Formula	System	Theory	Remark	Ionisation energy (mean of both faces) [eV]	Electron affinity (mean of both faces) [eV]	Calculated band gap (counting any surface states) [eV]
free-standing rutile (P42/mnm) TiO₂(110) slab with 4 cation layers	2×1 surface supercell (38 Å²), each surface carrying 2 additional O as peroxo species	r²SCAN+rVV10	not checked against measurements; the k-mesh can miss a band edge	7.98	5.48	2.51